{"formula": "HF-dosed α-cristobalite SiO₂(101) (0.6 nm⁻² HF on a surface with 4.9 nm⁻² F)", "case": "recoil ejection of SiF(OH) from the surface, kick along the outward normal to the group SiF(OH) as a whole, which has 2 Si-O bonds to the surface and whose Si lies 1.47 Å below the highest atom, 1.63 nm² cell at 0 K, one trajectory after a recoil of 17.18 eV, the departing fragment being the kicked atoms with any ligands that hung on them, less any that have broken away", "xc": "r²SCAN molecular dynamics", "rise of the departing fragment at a time of 7.5 fs [Å]": 0.52, "rise of the departing fragment at a time of 16.77 fs [Å]": 1.07, "rise of the departing fragment at a time of 26.88 fs [Å]": 1.54, "rise of the departing fragment at a time of 44.05 fs [Å]": 2.01, "rise of the departing fragment at a time of 74.57 fs [Å]": 2.50}
{"formula": "bare (110)-oriented tungsten surface", "case": "surface W atom (bonded to 10 W, and to C and Al of the adsorbate; 0.1 Å above the adsorbate-free surface's top heavy atom) beside the adsorbed product of the step AlMe* → Al* + Me* (earlier: AlMe3 monomer dissociates at its bond to Me, then the fragment gives Me to the face), coverage 0.88 per nm²", "xc": "RPBE ΔSCF on r²SCAN+rVV10 geometries", "remark": "its lab check passed, but had no case like this; the product may have lower forms", "BE(W 4f7/2) relative to the Fermi edge with single-line experimental calibration [eV]": 31.36, "W 4f7/2 chemical shift referenced to the substrate's own W 4f7/2 line [eV]": -0.03}
{"formula": "amorphous Al2O3 on amorphous InGa3Zn2O8", "case": "Zn atom (bonded to 5 O at 2.00 to 2.27 Å; bonded to the added O; 5.8 Å into the amorphous InGa3Zn2O8 from the interface) at interstitial O (charge 0; 6.4 Å into the amorphous InGa3Zn2O8 from the interface) in a stack", "xc": "HSE06 ΔSCF", "remark": "atoms' shifts narrowly missed their lab check; one small model of the interface; includes a wider rearrangement of the stack; atoms move off their sites", "Zn 2p binding energy shift relative to the average inside the defect-free amorphous InGa₃Zn₂O₈ [eV]": 0.24}
{"formula": "one Si atom on free-standing graphene with a single C vacancy whose 3 rim atoms are replaced by N", "xc": "rev-vdW-DF2 on r²SCAN+rVV10 geometries", "remark": "r2SCAN+rVV10 missed the one such barrier measured; partly strain, at r2SCAN+rVV10's lattice constant", "energy of the membrane-crossing transition state relative to the separated atom and sheet [eV]": -3.22, "energy at the transition state for passing through, with respect to adsorption on the pristine sheet [eV]": -2.54}
{"formula": "interstitial H near the interface of SiO2 on relaxed Si0.25Ge0.75(001)", "case": "1.5 Å into the amorphous SiO2 from interface 2, bonded to 1 O at charge +1, bonded to 1 Si at charge -1", "xc": "HSE06", "remark": "one site in one model; the H stays a proton, with its electrons on the stack's own atoms; its depth differs with its charge; this method missed its lab check", "effective U for charge state 0 [eV]": 0.27}
{"formula": "bare (111)-oriented iridium surface", "case": "intact adsorbed SiCl2, coverage 0.98 per nm²", "xc": "r²SCAN on r²SCAN+rVV10 geometries", "remark": "at best metastable, as a reacted form is lower", "adsorbate-modified work function [eV]": 5.45}
{"formula": "ordinary near-interface As–As bond in Al₂O₃/In₀.₅Ga₀.₅As(001) (As-terminated substrate)", "case": "1.2 Å into the In0.5Ga0.5As from interface 1, the upper As-terminated (001) face of In0.5Ga0.5As against Al2O3, total charge 0, reaction: among the atoms of As-As + NH3, a step that breaks As-Al, O-Al and N-H and forms As-H", "xc": "r²SCAN+rVV10 + transition-state theory with a kT/h prefactor", "remark": "one path at one site in one model; a more direct path may be much lower; the reactants have a lower arrangement; not checked against measurements", "log10 of the forward rate constant (s⁻¹) from the ZPE-corrected barrier at 125 °C": 0.9, "log10 of the forward rate constant (s⁻¹) from the ZPE-corrected barrier at 400 °C": 6.0}
{"formula": "a-In-Ga-O (cation ratio In:Ga = 1:2)", "case": "O atom (neighbours Ga at 1.86 Å (which has 4 O), Ga at 1.89 Å (5 O), In at 2.10 Å (5 O); 2.72 Å from the defect) at an O vacancy (charge 0; the missing O was bonded to 2 Ga; nearest metals Ga at 1.6 Å, Ga at 1.7 Å, Ga at 2.6 Å, In at 3.3 Å and In at 3.5 Å)", "xc": "r2SCAN", "remark": "such values missed their lab check; a learned potential made the glass", "¹⁷O quadrupole coupling constant (C_Q) [MHz]": 5.45, "quadrupolar asymmetry": 0.54}
{"formula": "an adatom of Te on free-standing monolayer 2H-WSe2", "xc": "HSE06", "remark": "such sites, shapes and spins missed their lab check", "μ_spin, net, at charge +1 [μB]": 1, "shortest Te–Se bond length, charge state +1 [Å]": 2.48, "height of tellurium above the surface atomic plane of the 2D layer (charge state +1) [Å]": 2.40, "q_Bader(Te), charge state +1 [e]": 0.11, "μ_spin, net, at charge 0 [μB]": 0.0, "shortest Te–Se bond length, charge state 0 [Å]": 2.47}
{"formula": "bare (0001)-oriented ruthenium surface", "case": "ordered monolayer of the carboxylic acid C12H22O2 (R-COOH → RCOO* + ½ H2, R = undec-10-enyl), 3.97 molecules per nm², 1 per cell", "xc": "BEEF-vdW on rev-vdW-DF2 geometries", "remark": "not checked against measurements", "energy change per molecule on reaction of the gas with the uncoated surface (negative if energy is released) [eV]": -1.73, "work function of the bare surface [eV]": 5.23}
{"formula": "the gas-phase ligand exchange RuF5 + SiH2I2 → RuF4I + SiH2FI", "xc": "ωB97M-V on a saddle from the learned potential OrbMol-v2", "remark": "not checked against measurements; DFT didn't confirm this saddle", "transition-state electronic energy relative to the separated reactants (quartet path, step 2 of 3) [kJ/mol]": -104.8}
{"formula": "wurtzite aluminium nitride", "sg": "P6₃mc", "case": "Ti(Al)–Ge(Al) pair, charge -1, spin 1/2, about Cs symmetry, nucleus: Al with 4 N at 1.88 to 1.90 Å, 3.05 Å from the atom with the most spin, mean of 2 alike", "xc": "HSE06", "remark": "the isotropic part lacks core polarization", "isotropic component of the aluminum-27 hyperfine interaction [MHz]": 10.7, "axial part b of the aluminum-27 hyperfine interaction (A∥ = A_iso + 2b) [MHz]": -0.42}
{"formula": "interstitial N in the Mo(111) subsurface", "case": "the most weakly bound atom of an adsorbed layer of 9.7 N atoms/nm² (5 per cell), with the others left on the surface, most stable site 2.15 to 4.3 Å deep", "xc": "rev-vdW-DF2", "remark": "this method missed its lab check on pure metals; the layer reconstructs the surface, and other reconstructions may be lower", "energy relative to the adsorbed state N* [eV]": 1.06}
{"formula": "amorphous Al₂O₃ on an amorphous InGaZnO₄ substrate", "case": "O atom (bonded to 1 Al at 1.77 Å, 1 Ga at 1.94 Å and 1 In at 2.19 Å; 2.3 Å from the defect's centre; 0.2 Å into the amorphous InGaZnO4 from the interface) at an O vacancy (charge 0; 0.2 Å into the amorphous InGaZnO4 from the interface) in a stack", "xc": "PBEsol ΔSCF on HSE06 geometries", "remark": "atoms' shifts narrowly missed their lab check; one small model of the interface", "O 1s core-level shift (CLS) referenced to the same atom in the defect-free cell [eV]": -0.12, "O 1s chemical shift due to initial-state effects, relative to the same atom in the defect-free system [eV]": 0.00, "final-state relaxation contribution to the O 1s BE shift vs. the same atom with no defect [eV]": -0.12}
{"formula": "Al(Me-amd)(CH₃)₂ adsorbed on Al/Co-terminated CoAl(110)", "case": "Me-amd: N,N'-dimethylacetamidinate", "xc": "rev-vdW-DF2", "remark": "this method missed its lab check on binding energies; a bond is so stretched that an adsorbate may be little more than its pieces", "harmonic-oscillator adsorption free energy at 10 Pa, 300 °C [eV]": -0.11, "harmonic-oscillator adsorption free energy at 10 Pa, 400 °C [eV]": 0.21}
{"formula": "Cl-terminated Si₀.₅Ge₀.₅(100)-(2×1) with one Cl per dimer atom", "case": "etch step (*Si)2SiCl2 + HCl(g) → (*Si)SiCl3 + *SiH (HCl breaking the Si-Si back bond; once the site has reacted with 1 Cl2), at the Si that starts bonded to Cl at 2.04, Cl at 2.06, Si at 2.33 and Si at 2.33 Å, whose 2.33 Å bond breaks, 1.22 nm² cell", "xc": "HSE06-D3(BJ)//r²SCAN+rVV10", "remark": "r2SCAN+rVV10 missed its lab check on barriers; includes the strain of a crowded layer; one random arrangement of the alloy", "energy barrier from the adsorbed reactants to the transition state [eV]": 1.88, "barrier height relative to the separated reactants [eV]": 1.70, "activation energy of the reverse reaction [eV]": 2.41, "overall reaction barrier, taken as the greatest climb from any state to one after it [eV]": 1.88}